First-principles data

crystal & symmetry & system & functional & atomic volume [Å³/atom] \\
\hline
AgInSn & I4mm & - & PBE+D3(BJ) & 23 \\
ScAl5N6 & C2/m & -1% [010] uniaxial strain & PBEsol & 9 \\